At the r²SCAN+rVV10 level, W-substitutional Al in freestanding ML 2H-WS2 (remark: such values missed their lab check) shows a (+/0) donor level above the valence band of -0.05 eV, a (+/0) donor level below the conduction band of 2.03 eV, an ε(+1/0) − E_vac of -6.01 eV, a (0/-) acceptor level above the valence band of 1.08 eV, a (0/-) acceptor level below the conduction band of 0.89 eV and an ε(0/-1) − E_vac of -4.87 eV. According to r²SCAN+rVV10 with spin–orbit coupling, indium ad-atom on a single freestanding sheet of 2H-phase MoS2 (remark: depends on the cell's size; a carrier spreads over the cell; such values missed their lab check) has a (+/0) donor level above the valence band of 1.31 eV, a (+/0) donor level below the conduction band of 0.42 eV and an ε(+1/0) − E_vac of -4.81 eV. According to PBEsol on r²SCAN geometries, a single Mg impurity in OSG (SiCOH) with a CH3/Si ratio of 1 (averaged over the lowest-energy site in each cell) (remark: not checked against measurements; the glass is a bond-switching model) has a (2+/0) transition level above the valence band of 2.85 eV. When ZnSe (F-43m) is measured, the defect level above the valence band is 114 meV (for Li, acceptor) and the defect level above the valence band is 114 meV (for Li, acceptor, ground state). According to HSE06 + a hydrogenic model with r²SCAN's band mass, a Li atom occupying a Zn lattice site in zinc-blende ZnSe (#216) (remark: the host's gap may be too narrow; not checked against measurements) has a (0/-) acceptor level above the valence band of 0.11 eV and a (0/-) acceptor level below the conduction band of 2.31 eV. At the DD-r²SCAN level, interstitial Rh in monoclinic HfO2 (P21/c) (net spin 0 μB at charge +1 and 1 μB at charge 0) (remark: one charge is never the lowest (negative U)) shows a (+/0) donor level above the valence band of 4.90 eV and a (+/0) donor level below the conduction band of 1.68 eV. At the G0W0@r²SCAN + r²SCAN relaxation energies level, a Ba atom occupying a Zr lattice site in monoclinic zirconia (#14) (remark: a charge may not be stable; the carriers may be the host's own; the host's gap may be too narrow; the carriers probably lie mostly on the host's atoms; not converged with the cell's size; not checked against measurements) shows a (2+/+) double donor level above the valence band of 0.59 eV. According to r²SCAN with HSE06 band edges, interstitial Cr in zinc-blende GeSi (F-43m) (remark: a lower state may be missing; less sure for a partly filled d or f shell) has a (+/0) donor level above the valence band of 0.93 eV and a (+/0) donor level below the conduction band of 0.17 eV. According to HSE06, Ni at an interstitial site in FeSi-type ruthenium monosilicide (remark: an unsure finite-size correction; a lower state may be missing; spin-orbit coupling matters here, and is left out; less sure for a partly filled d or f shell; a charge may not be stable; this method missed its lab check) has a (0/-) acceptor level above the valence band of 0.46 eV, a (0/-) acceptor level below the conduction band of 0.29 eV, a (-/2-) double acceptor level above the valence band of 0.56 eV and a (-/2-) double acceptor level below the conduction band of 0.19 eV.